Crystal, Symmetry, Theory, Result
V2RhIr9, P4/mmm, r²SCAN, Fermi-level DOS including spin-orbit effects 0.75 per eV per atom; SOC-corrected cohesive energy 6.36 eV/atom
Ag₂AuGa, Pnma, r²SCAN, Fermi-level DOS including spin-orbit effects 0.23 per eV per atom
Ta₃Zn₂N, P4₁32, r²SCAN, Fermi-level DOS including spin-orbit effects 0.17 per eV per atom; SOC-corrected cohesive energy 5.66 eV/atom
Rb₂MnI₆, Fm3̄m, r2SCAN+U+rVV10, Fermi-level DOS including spin-orbit effects 0.59 per eV per atom
Pd₁₂Cu₆Au, R3̄, r²SCAN, Fermi-level DOS including spin-orbit effects 1.05 per eV per atom
MoPd₅Au₄, P4/mmm, r²SCAN, Fermi-level DOS including spin-orbit effects 0.54 per eV per atom
ZrCoSn, P6̄2m, r²SCAN, Fermi-level DOS including spin-orbit effects 0.22 per eV per atom
Rh₇Ir, Fm3̄m, r²SCAN, Fermi-level DOS including spin-orbit effects 1.20 per eV per atom; SOC-corrected cohesive energy 5.41 eV/atom
La₂BiS, R3̄m, r2SCAN+rVV10, Fermi-level DOS including spin-orbit effects 0.52 per eV per atom
TbOsGa₃, Pm3̄m, r²SCAN, Fermi-level DOS including spin-orbit effects 0.40 per eV per atom
WNi₆Sb, Pmm2, r²SCAN, Fermi-level DOS including spin-orbit effects 0.63 per eV per atom
Au₂SnSb, Pmmm, r²SCAN, Fermi-level DOS including spin-orbit effects 0.45 per eV per atom
TiPd₆Te, P4/mmm, r²SCAN, Fermi-level DOS including spin-orbit effects 0.59 per eV per atom
Ba2AuZn2, C2/m, r²SCAN, Fermi-level DOS including spin-orbit effects 0.69 per eV per atom
In₁₂Ga₇Sn, R3̄, r²SCAN, Fermi-level DOS including spin-orbit effects 0.44 per eV per atom
LiAuAl, P63/mmc, r²SCAN, Fermi-level DOS including spin-orbit effects 0.27 per eV per atom